Relaxed structures from a DFT study of the reaction Et* + H* → C2H6 (ligand's removal by adsorbed hydrogen; following C2H6 → Et* + H*) on bare Pt(111)

They can include metastable forms and reference structures, such as a clean host or a free molecule. Learned potentials proposed many of the starting structures, and made any amorphous part.

A slab (C2H6Pt64), relaxed in r2SCAN+rVV10 with the first 32 atoms held:
72
Lattice="11.1024 0 0 -5.5512 9.615 0 0 0 22.5" pbc="T T F"
Pt 0 1.603 6
Pt 2.776 1.603 6
Pt 5.551 1.603 6
Pt 8.327 1.603 6
Pt -1.388 4.006 6
Pt 1.388 4.006 6
Pt 4.163 4.006 6
Pt 6.939 4.006 6
Pt -2.776 6.41 6
Pt 0 6.41 6
Pt 2.776 6.41 6
Pt 5.551 6.41 6
Pt -4.163 8.814 6
Pt -1.388 8.814 6
Pt 1.388 8.814 6
Pt 4.163 8.814 6
Pt 1.388 0.801 8.266
Pt 4.163 0.801 8.266
Pt 6.939 0.801 8.266
Pt 9.715 0.801 8.266
Pt 0 3.205 8.266
Pt 2.776 3.205 8.266
Pt 5.551 3.205 8.266
Pt 8.327 3.205 8.266
Pt -1.388 5.609 8.266
Pt 1.388 5.609 8.266
Pt 4.163 5.609 8.266
Pt 6.939 5.609 8.266
Pt -2.776 8.012 8.266
Pt 0 8.012 8.266
Pt 2.776 8.012 8.266
Pt 5.551 8.012 8.266
Pt 2.779 -0.001 10.504
Pt 5.555 0.005 10.501
Pt 8.324 0.005 10.501
Pt -1.388 2.404 10.508
Pt 1.39 2.405 10.505
Pt 4.166 2.416 10.514
Pt 6.938 2.424 10.541
Pt -0.005 4.809 10.5
Pt 2.786 4.811 10.52
Pt 8.306 4.798 10.542
Pt -1.389 7.207 10.5
Pt 1.401 7.207 10.511
Pt 4.168 7.203 10.521
Pt 6.93 7.205 10.514
Pt -5.55 9.614 10.504
Pt 5.566 4.801 10.559
Pt 0.005 1.601 12.791
Pt 2.777 1.597 12.788
Pt 5.555 1.592 12.786
Pt 8.33 1.594 12.789
Pt -1.374 4.008 12.784
Pt 1.371 3.993 12.782
Pt 4.162 3.964 12.826
Pt -2.762 6.421 12.783
Pt -0.001 6.414 12.785
Pt 2.739 6.435 12.832
Pt 5.59 6.438 12.831
Pt -4.156 8.822 12.788
Pt -1.384 8.817 12.787
Pt 1.386 8.818 12.788
Pt 4.167 8.841 12.783
Pt 6.973 3.991 13
H 4.153 5.622 13.673
C 6.955 3.934 15.073
H 6.943 2.869 15.316
H 5.994 4.375 15.345
H -2.024 4.214 15.445
H -2.968 5.714 15.471
C 8.113 4.649 15.722
H 8.016 4.569 16.813

A slab (C2H6Pt64), relaxed in r2SCAN+rVV10 with the first 32 atoms held:
72
Lattice="11.1024 0 0 -5.5512 9.615 0 0 0 22.5" pbc="T T F"
Pt 0 1.603 6
Pt 2.776 1.603 6
Pt 5.551 1.603 6
Pt 8.327 1.603 6
Pt -1.388 4.006 6
Pt 1.388 4.006 6
Pt 4.163 4.006 6
Pt 6.939 4.006 6
Pt -2.776 6.41 6
Pt 0 6.41 6
Pt 2.776 6.41 6
Pt 5.551 6.41 6
Pt -4.163 8.814 6
Pt -1.388 8.814 6
Pt 1.388 8.814 6
Pt 4.163 8.814 6
Pt 1.388 0.801 8.266
Pt 4.163 0.801 8.266
Pt 6.939 0.801 8.266
Pt 9.715 0.801 8.266
Pt 0 3.205 8.266
Pt 2.776 3.205 8.266
Pt 5.551 3.205 8.266
Pt 8.327 3.205 8.266
Pt -1.388 5.609 8.266
Pt 1.388 5.609 8.266
Pt 4.163 5.609 8.266
Pt 6.939 5.609 8.266
Pt -2.776 8.012 8.266
Pt 0 8.012 8.266
Pt 2.776 8.012 8.266
Pt 5.551 8.012 8.266
Pt 5.552 0.001 10.5
Pt 8.32 0.003 10.502
Pt 1.385 2.402 10.504
Pt 4.161 2.413 10.512
Pt 6.935 2.424 10.542
Pt 9.71 2.402 10.508
Pt -0.009 4.806 10.5
Pt 2.781 4.808 10.519
Pt 8.306 4.796 10.539
Pt -1.393 7.203 10.5
Pt 1.396 7.203 10.512
Pt 4.164 7.2 10.521
Pt 6.926 7.201 10.515
Pt -2.776 9.61 10.503
Pt 5.548 9.611 10.504
Pt 5.564 4.796 10.56
Pt -0.005 1.596 12.791
Pt 2.767 1.589 12.785
Pt 5.547 1.583 12.781
Pt 8.322 1.588 12.791
Pt -1.386 4.003 12.787
Pt 1.359 3.987 12.782
Pt 4.151 3.958 12.824
Pt -2.771 6.408 12.787
Pt -0.011 6.405 12.787
Pt 2.73 6.428 12.833
Pt 5.582 6.431 12.83
Pt -4.163 8.813 12.787
Pt -1.393 8.805 12.786
Pt 1.379 8.811 12.788
Pt 4.159 8.834 12.783
Pt 6.964 3.983 13.005
H 4.148 5.623 13.673
C 7.037 4.007 15.078
H 8.04 3.645 15.319
H 6.967 5.066 15.336
H 6.015 2.129 15.464
H 4.958 3.551 15.516
C 5.963 3.185 15.744
H 6.097 3.242 16.833

A slab (C2H6Pt64), relaxed in r2SCAN+rVV10 with the first 32 atoms held:
72
Lattice="11.1024 0 0 -5.5512 9.615 0 0 0 22.5" pbc="T T F"
Pt 0 1.603 6
Pt 2.776 1.603 6
Pt 5.551 1.603 6
Pt 8.327 1.603 6
Pt -1.388 4.006 6
Pt 1.388 4.006 6
Pt 4.163 4.006 6
Pt 6.939 4.006 6
Pt -2.776 6.41 6
Pt 0 6.41 6
Pt 2.776 6.41 6
Pt 5.551 6.41 6
Pt -4.163 8.814 6
Pt -1.388 8.814 6
Pt 1.388 8.814 6
Pt 4.163 8.814 6
Pt 1.388 0.801 8.266
Pt 4.163 0.801 8.266
Pt 6.939 0.801 8.266
Pt 9.715 0.801 8.266
Pt 0 3.205 8.266
Pt 2.776 3.205 8.266
Pt 5.551 3.205 8.266
Pt 8.327 3.205 8.266
Pt -1.388 5.609 8.266
Pt 1.388 5.609 8.266
Pt 4.163 5.609 8.266
Pt 6.939 5.609 8.266
Pt -2.776 8.012 8.266
Pt 0 8.012 8.266
Pt 2.776 8.012 8.266
Pt 5.551 8.012 8.266
Pt 5.555 0.005 10.501
Pt 8.323 0.004 10.501
Pt 1.39 2.404 10.504
Pt 4.166 2.416 10.514
Pt 6.938 2.425 10.543
Pt 9.714 2.402 10.507
Pt -0.004 4.809 10.499
Pt 2.786 4.81 10.52
Pt 8.306 4.798 10.542
Pt -1.39 7.206 10.501
Pt 1.4 7.207 10.511
Pt 4.167 7.203 10.52
Pt 6.93 7.205 10.514
Pt -5.55 9.613 10.504
Pt -2.772 9.614 10.503
Pt 5.565 4.801 10.557
Pt 0.005 1.601 12.789
Pt 2.777 1.596 12.788
Pt 5.553 1.59 12.786
Pt 8.328 1.594 12.789
Pt -1.377 4.011 12.78
Pt 1.371 3.993 12.781
Pt 4.163 3.964 12.827
Pt -2.763 6.418 12.789
Pt -0.003 6.414 12.787
Pt 2.738 6.435 12.832
Pt 5.589 6.439 12.827
Pt -4.156 8.82 12.788
Pt -1.386 8.814 12.787
Pt 1.385 8.817 12.788
Pt 4.165 8.841 12.782
Pt 6.973 3.99 13.006
H 4.152 5.616 13.672
C 6.919 3.977 15.08
H 6.305 3.108 15.326
H 6.374 4.888 15.337
H 8.823 3.011 15.485
H -2.209 4.785 15.487
C 8.274 3.921 15.741
H 8.136 3.926 16.831

A slab (C2H6Pt64), relaxed in r2SCAN+rVV10 with the first 32 atoms held:
72
Lattice="11.1024 0 0 -5.5512 9.615 0 0 0 22.5" pbc="T T F"
Pt 0 1.602 6
Pt 2.776 1.602 6
Pt 5.551 1.602 6
Pt 8.327 1.602 6
Pt -1.388 4.006 6
Pt 1.388 4.006 6
Pt 4.163 4.006 6
Pt 6.939 4.006 6
Pt -2.776 6.41 6
Pt 0 6.41 6
Pt 2.776 6.41 6
Pt 5.551 6.41 6
Pt -4.163 8.814 6
Pt -1.388 8.814 6
Pt 1.388 8.814 6
Pt 4.163 8.814 6
Pt 1.388 0.801 8.266
Pt 4.163 0.801 8.266
Pt 6.939 0.801 8.266
Pt 9.715 0.801 8.266
Pt 0 3.205 8.266
Pt 2.776 3.205 8.266
Pt 5.551 3.205 8.266
Pt 8.327 3.205 8.266
Pt -1.388 5.609 8.266
Pt 1.388 5.609 8.266
Pt 4.163 5.609 8.266
Pt 6.939 5.609 8.266
Pt -2.776 8.012 8.266
Pt 0 8.012 8.266
Pt 2.776 8.012 8.266
Pt 5.551 8.012 8.266
Pt 5.553 0.013 10.511
Pt -1.388 2.404 10.503
Pt 1.39 2.404 10.504
Pt 4.171 2.41 10.519
Pt 6.934 2.41 10.52
Pt 0 4.81 10.503
Pt 2.787 4.802 10.514
Pt 8.316 4.801 10.514
Pt -1.392 7.211 10.5
Pt 1.394 7.212 10.5
Pt 4.18 7.2 10.539
Pt 6.92 7.198 10.542
Pt -5.551 9.613 10.507
Pt -2.776 9.608 10.5
Pt 2.778 9.61 10.5
Pt 5.552 4.822 10.558
Pt 0.001 1.605 12.789
Pt 2.755 1.591 12.782
Pt 5.553 1.556 12.832
Pt 8.351 1.591 12.782
Pt -1.378 4.007 12.787
Pt 1.383 4.008 12.786
Pt 4.125 4.023 12.825
Pt 6.981 4.024 12.831
Pt -2.76 6.414 12.782
Pt 0.004 6.41 12.786
Pt 2.768 6.417 12.785
Pt -4.155 8.821 12.785
Pt -1.386 8.809 12.786
Pt 1.391 8.809 12.787
Pt 4.158 8.819 12.787
Pt 5.554 6.445 12.999
H 5.556 3.187 13.673
C 5.483 6.463 15.072
H 5.265 5.428 15.342
H 4.617 7.085 15.309
H -3.488 6.358 15.484
H -4.14 8.007 15.459
C 6.741 6.97 15.73
H 6.61 6.935 16.82

A slab (C2H6Pt64), relaxed in r2SCAN+rVV10 with the first 32 atoms held:
72
Lattice="11.1024 0 0 -5.5512 9.615 0 0 0 25" pbc="T T F"
Pt 0 1.603 6
Pt 2.776 1.603 6
Pt 5.551 1.603 6
Pt 8.327 1.603 6
Pt -1.388 4.006 6
Pt 1.388 4.006 6
Pt 4.163 4.006 6
Pt 6.939 4.006 6
Pt -2.776 6.41 6
Pt 0 6.41 6
Pt 2.776 6.41 6
Pt 5.551 6.41 6
Pt -4.163 8.814 6
Pt -1.388 8.814 6
Pt 1.388 8.814 6
Pt 4.163 8.814 6
Pt 1.388 0.801 8.266
Pt 4.163 0.801 8.266
Pt 6.939 0.801 8.266
Pt 9.715 0.801 8.266
Pt 0 3.205 8.266
Pt 2.776 3.205 8.266
Pt 5.551 3.205 8.266
Pt 8.327 3.205 8.266
Pt -1.388 5.609 8.266
Pt 1.388 5.609 8.266
Pt 4.163 5.609 8.266
Pt 6.939 5.609 8.266
Pt -2.776 8.012 8.266
Pt 0 8.012 8.266
Pt 2.776 8.012 8.266
Pt 5.551 8.012 8.266
Pt 2.779 -0.001 10.504
Pt 5.555 0.005 10.501
Pt 8.324 0.005 10.501
Pt -1.388 2.405 10.508
Pt 1.39 2.405 10.505
Pt 4.165 2.417 10.514
Pt 6.938 2.424 10.54
Pt -0.005 4.81 10.501
Pt 2.785 4.811 10.52
Pt 8.307 4.798 10.541
Pt -1.389 7.207 10.5
Pt 1.401 7.206 10.511
Pt 4.167 7.203 10.521
Pt 6.929 7.205 10.514
Pt -5.551 9.614 10.504
Pt 5.565 4.801 10.558
Pt 0.005 1.602 12.79
Pt 2.777 1.597 12.787
Pt 5.555 1.593 12.785
Pt 8.33 1.595 12.788
Pt -1.375 4.009 12.784
Pt 1.37 3.994 12.783
Pt 4.161 3.964 12.826
Pt -2.763 6.421 12.783
Pt -0.002 6.414 12.786
Pt 2.738 6.434 12.833
Pt 5.589 6.438 12.831
Pt -4.156 8.822 12.788
Pt -1.384 8.817 12.787
Pt 1.386 8.818 12.787
Pt 4.167 8.841 12.783
Pt 6.972 3.992 12.999
H 4.148 5.623 13.674
C 6.953 3.937 15.072
H 6.945 2.872 15.316
H 5.99 4.374 15.344
H -2.029 4.222 15.451
H -2.974 5.722 15.465
C 8.107 4.658 15.721
H 8.006 4.583 16.813
